DFT results

Formula, Space group, Case, Method, Elastic strain energy [meV/atom], avg. in-plane stress (+ = tension) [GPa]
monoclinic ReTiNb₂, "P2/m, No. 10", ε_biax = +2.4% in the (001) plane, PET-OMAD-S (machine-learned potential), 14.37, 5.890